{"formula": "Sn(SeO3)2", "sg": "P21/c", "case": "self-trapped hole (STH)", "xc": "r2SCAN meta-GGA", "E_trap [eV]": 0.57, "level position above the VBM [eV]": 1.61, "energy cost of the lattice distortion [eV]": 1.04}
{"formula": "BaSnS3", "sg": "Pnma", "case": "Ba antisite on the Sn site", "xc": "r2SCAN+rVV10 with HSE06 band edges", "remark": "further charges may be stable", "(-/2-) level relative to the valence band maximum [eV]": 1.00, "(-/2-) level's depth below the conduction band minimum [eV]": 0.68}
{"formula": "ε-Cu3Sn", "sg": "Pmmn", "case": "dilute Ga dopant", "xc": "r2SCAN meta-GGA", "remark": "it replaces Sn", "dissolution enthalpy under solute-saturated conditions [eV]": 0.08, "change in volume on solute incorporation [Å³ per solute atom]": -7.0}
{"formula": "Na3SiSe4", "sg": "P21/c", "case": "N on the Se site, 4e Wyckoff site, (x, y, z) = (0.48, 0.15, 0.22)", "xc": "r2SCAN+rVV10 with HSE06 band edges", "ZPL position for electron capture by a center of charge 0 [eV]": 1.40, "relaxation energy E_rel (electron capture, initial charge 0) [eV]": 0.80, "average vibrational quantum for electron capture by a centre of charge 0 [meV]": 45, "lower bound on the Huang–Rhys factor S for electron capture in charge state 0": 17.6, "classical energy barrier to non-radiative electron capture by the defect in charge state 0 [eV]": 0.11, "PL peak position for radiative electron capture by the 0 charge state [eV]": 0.60}
{"formula": "V3Fe", "sg": "Pm-3n", "case": "(111) surface, ending in Fe over 3 V", "xc": "r2SCAN meta-GGA", "E_vac − EF [eV]": 4.0}
{"formula": "(001)-oriented SmPt2Si2 surface", "sg": "P4/nmm", "case": "half a layer of Sm termination above Si", "xc": "r2SCAN meta-GGA", "E_vac − EF [eV]": 2.3}
{"formula": "α-NbO2", "sg": "I41/a", "case": "O vacancy, site 16f at 0.12 0.01 0.26", "xc": "r2SCAN with HSE06 band edges", "remark": "further charges may be stable; The perfect crystal gains by a distortion that a defect or a carrier set off in another calculation, so it is probably unstable at 0 K, and these numbers are for the undistorted form", "full width at half maximum of the emission band at 300 K for hole capture at charge 0 [eV]": 0.29}
{"formula": "β-Si3N4", "case": "In on the Si site", "xc": "DD-RSH-CAM", "remark": "further charges may be stable", "emission bandwidth at 300 K for electron capture by a center of charge 0 [eV]": 0.72}